Computed values

polar o-ZrO2 co-doped with cation-site La (6.25%) and anion-site Cl (3.12%), fully relaxed (zero stress), one Zr30La2O62Cl2 SQS realization, single ferroelectric domain, Voigt axes 1 ∥ long lattice vector and 3 ∥ P counted from fluorite by LDA (remark: not checked against measurements) -> C44 80 GPa, C55 86 GPa, C66 112 GPa